Calculated properties

* cubic Y₂O₃ (Ia-3, no. 206), Zr_{Y}, charge -1, on the Y site with 6 O at 2.25 to 2.33 Å: r²SCAN average net Bader charge of 2 yttrium atoms at a distance of 3.6 Å from the defect centre 2.10 e, q_Bader(Y) for one atom 3.7 Å from the defect center 2.21 e, q_Bader(Y) for one atom 3.8 Å from the defect center 2.20 e, q_Bader(O) for one atom 4.0 Å from the defect center -1.47 e, q_Bader(O) for one atom 4.3 Å from the defect center -1.46 e, q_Bader(Y) for one atom 4.4 Å from the defect center 2.19 e